First-principles data

formula & space group & system & method & remark & most favorable charge state for all E$_{F}$ from VBM to CBM [e] \\
\hline
zinc-blende gallium arsenide & - & N$_\text{As}$–Zn$_\text{Ga}$ & DFT-HSE06 & shallow levels aren't counted & -1 \\
c-silicon & - & B$_\text{Si}$–Ge$_\text{Si}$ & DFT-HSE06 & shallow levels aren't counted & -1 \\
wurtzite gallium nitride & - & Al$_\text{Ga}$–Ge$_\text{Ga}$ & DFT-HSE06 & shallow levels aren't counted & 1 \\
IGZO & P2/m, #10 & Al$_\text{Zn}$–Si$_\text{Ga}$, ordered alloy & DFT-HSE06 & shallow levels aren't counted & 2 \\
bixbyite indium oxide & Ia$\bar{3}$, #206 & Hf$_\text{In}$ center & DFT-HSE06 & shallow levels aren't counted & 1 \\
rutile tin dioxide & - & H$_\text{i}$–H$_\text{i}$ & DFT-HSE06 & shallow levels aren't counted & 2 \\
sphalerite (zinc sulfide) & - & Na$_\text{Zn}$ center & DFT-HSE06 & shallow levels aren't counted & -1 \\
zinc-blende Si$_{0.5}$Ge$_{0.5}$ & - & B$_\text{Ge}$–Ga$_\text{Si}$, ordered alloy & DFT-HSE06 & shallow levels aren't counted & -2 \\